According to HSE06 on r2SCAN geometries, an O atom (bonded to 2 Ga and 2 Zn; 3.04 Å from the defect) at interstitial H (charge +1; as a hydroxyl; nearest metals Zn at 2.5 Å, Zn at 2.6 Å, In at 2.7 Å, Zn at 2.9 Å and Zn at 3.0 Å) in amorphous InGaZnO4 (cooled at 3 K/ps) (remark: such values missed their lab check; a learned potential made the glass) has a quadrupole coupling C_Q of ¹⁷O of 3.13 MHz.